First-principles data

| compound | symmetry | case | observed | functional | result |
|---|---|---|---|---|---|
| BaGe₇N₁₀ | Pc, #7 | - | - | r2SCAN+rVV10 | density 5.26 g/cm³; energy above competing phases 31 meV/atom; cohesive energy 4.72 eV/atom |
| Cs2TaNiTe4 | C2/c | - | - | r2SCAN+rVV10 | density 5.50 g/cm³; energy above competing phases 54 meV/atom; cohesive energy 3.86 eV/atom |
| Hf₁₂Sn₃TcO₃₂ | C2, #5 | - | - | PBE0 | density 8.88 g/cm³; energy above competing phases 36 meV/atom |
| anti-CdI2-type ditantalum carbide | - | - | density = 15.04 g/cm³ (X-ray); Ta2C (hexagonal): cohesive energy = 8.58 eV per atom (atomization energy from thermochemical data at 298 K) | r2SCAN | density 14.99 g/cm³; cohesive energy 8.54 eV/atom; states at Fermi level 0.209 per eV per atom |
| La3AgSiS7 | P63 | - | - | r2SCAN | density 4.65 g/cm³; energy above competing phases -32 meV/atom; cohesive energy 5.20 eV/atom |
| ZrOs | Pm-3m | - | - | r2SCAN | density 13.33 g/cm³; energy above competing phases -114 meV/atom; cohesive energy 7.53 eV/atom; states at Fermi level 0.18 per eV per atom |
| Gd₂Zr₂N₃ | C2/m, #12 | - | - | r2SCAN | density 8.05 g/cm³; energy above competing phases 41 meV/atom; cohesive energy 6.43 eV/atom; states at Fermi level 0.28 per eV per atom |
| FeCo3Ni3 | R3 | - | - | r2SCAN | density 9.01 g/cm³; energy above competing phases 50 meV/atom; cohesive energy 4.72 eV/atom; states at Fermi level 0.81 per eV per atom |
| Sr₇ScRh₈Te₈O₄₈ | C2, #5 | - | - | r2SCAN | density 5.53 g/cm³; energy above competing phases 26 meV/atom; cohesive energy 4.61 eV/atom |
| Ag₂CdGeSe₂S₂ | C2, #5 | - | - | r2SCAN+rVV10 | density 5.35 g/cm³; energy above competing phases 18 meV/atom; cohesive energy 3.27 eV/atom |
| FeSc₇W₁₂O₄₈ | P1, #1 | - | - | r2SCAN | density 4.50 g/cm³; energy above competing phases 7 meV/atom; cohesive energy 6.60 eV/atom |
| trisodium vanadate | Pmn2₁, #31 | - | Na3VO4 (cubic): density = 2.722 g/cm³ | r2SCAN | density 2.60 g/cm³; energy above competing phases -82 meV/atom; cohesive energy 4.75 eV/atom |
| CePd₂Zn₉ | I4₁/amd, #141 | - | - | r2SCAN | density 8.24 g/cm³; energy above competing phases -5 meV/atom; cohesive energy 2.52 eV/atom; states at Fermi level 0.49 per eV per atom |
| YPt₁₇O₃₆ | P3̄m1, #164 | - | - | optB86b-vdW | density 10.28 g/cm³; energy above competing phases 79 meV/atom; states at Fermi level 0.21 per eV per atom |
| La₈Ge₅Bi | I4̄, #82 | - | - | PBEsol | density 6.92 g/cm³; energy above competing phases 4 meV/atom; states at Fermi level 0.71 per eV per atom |
| Sc₃As₂S | Immm, #71 | - | - | PBEsol | density 4.64 g/cm³; energy above competing phases -3 meV/atom; states at Fermi level 0.28 per eV per atom |
| Tc₂FeCo | F4̄3m, #216 | spin polarization neglected | - | r2SCAN | density 10.45 g/cm³; cohesive energy 4.94 eV/atom; states at Fermi level 1.336 per eV per atom |
| ordered In₀.₅Al₀.₅Sb | I4̄2d, #122 | - | - | r2SCAN+rVV10 | density 5.05 g/cm³; energy above competing phases -2 meV/atom; cohesive energy 3.22 eV/atom |
| Pt₃Si | Pnma, #62 | - | density = 17.19 g/cm³ (β, CFe3 type) | PBEsol | density 17.44 g/cm³; energy above competing phases 35 meV/atom; states at Fermi level 0.18 per eV per atom |
| LiIn₇Si₄F₂₄ | P4̄3m, #215 | - | - | PBE0 | density 3.73 g/cm³; energy above competing phases 48 meV/atom |
| Ti₂TcAl | Fm3̄m, #225 | - | - | r2SCAN | density 5.97 g/cm³; energy above competing phases 58 meV/atom; cohesive energy 5.32 eV/atom; states at Fermi level 0.35 per eV per atom |
| magnesium thioaluminate | R3̄m, #166 | - | - | rev-vdW-DF2 | density 2.37 g/cm³; energy above competing phases 42 meV/atom |
| Sr₈Zr₇RuO₂₄ | P1̄, #2 | - | - | r2SCAN0 | density 5.62 g/cm³; energy above competing phases -2 meV/atom |
| NaBa₇W₈O₃₂ | I4̄, #82 | - | - | B3LYP | density 5.93 g/cm³; energy above competing phases 53 meV/atom |
| Ta₂NbAlB₈ | P6/mmm, #191 | - | - | r2SCAN | density 8.72 g/cm³; energy above competing phases 71 meV/atom; cohesive energy 6.80 eV/atom; states at Fermi level 0.24 per eV per atom |
| TiV₂ | I4/mmm, #139 | - | - | r2SCAN+rVV10 | density 5.44 g/cm³; energy above competing phases -7 meV/atom; cohesive energy 4.94 eV/atom; states at Fermi level 1.02 per eV per atom |
| NiAs-type nickel monotelluride | - | - | density = 8.5 g/cm³ (NiAs type, X-ray density, X-ray powder diffraction), cohesive energy = 660 kJ/mol (heats of formation) | r2SCAN+rVV10 | density 8.59 g/cm³; energy above competing phases 35 meV/atom; cohesive energy 3.88 eV/atom; states at Fermi level 0.65 per eV per atom |
| ordered Ta₀.₆₂₅Nb₀.₃₇₅ | P4/mmm, #123 | - | - | r2SCAN | density 13.63 g/cm³; energy above competing phases 9 meV/atom; cohesive energy 7.34 eV/atom; states at Fermi level 1.31 per eV per atom |
| Zr2CdN | P63/mmc | no spin | - | r2SCAN | density 7.31 g/cm³; cohesive energy 5.39 eV/atom; states at Fermi level 0.366 per eV per atom |
| full-Heusler Sr₂AuBi | - | - | - | r2SCAN+rVV10 | density 7.78 g/cm³; energy above competing phases 37 meV/atom; cohesive energy 3.51 eV/atom |
| Co₃Pb₅Si | C2/m, #12 | - | - | r2SCAN | density 10.25 g/cm³; energy above competing phases 393 meV/atom; cohesive energy 3.37 eV/atom; states at Fermi level 0.24 per eV per atom |
| AuIn₂ | Fm3̄m, #225 | - | density = 10.3 g/cm³ | r2SCAN+rVV10 | density 10.20 g/cm³; cohesive energy 3.33 eV/atom; states at Fermi level 0.315 per eV per atom |